monoclinic ruthenium bismuth arsenide (RuBiAs) [P2₁/c]; SG4; D(E) averaged from about 0.4 eV below to about 0.4 eV above E_F: 0.646 states/eV per atom
BaSr8Ca4, (100) film, about 7 Å thick (on the ordered crystal's own axes), with Eu for the outermost Ca; HISS; computed band gap E_g: 0.0 eV
tetragonal V₃Al intermetallic [P4/mmm], Ta atom occupying a vanadium lattice site (Ta_V) (9-fold site), doped with 8.33% tantalum; mTASK; D(E) averaged from about 0.4 eV below to about 0.4 eV above E_F: 0.703 states/eV per atom
orthorhombic Mg₂Pd₂Ag₉Au₃ intermetallic [Amm2]; PET-OMat-S (machine-learned potential); bulk modulus: 99 GPa